Simulation summary

At the HSE level, the complex formed by an O interstitial and a W-on-Hf substitution in monoclinic HfO2 (P21/c) (charge -1, spin 1/2, about C1 symmetry, nucleus: Hf with 7 O at 2.03 to 2.32 Å, 3.4 Å from the atom with the most spin, mean of 2 alike) (remark: hardly checked against measurements for such a metal; the isotropic part lacks core polarization) shows a principal component of A(¹⁷⁷Hf) with the smallest absolute value of 9.99 MHz, a ¹⁷⁷Hf HFC principal value Aii (second largest in magnitude) of 10.6 MHz and a principal component of A(¹⁷⁷Hf) with the largest absolute value of 11.8 MHz.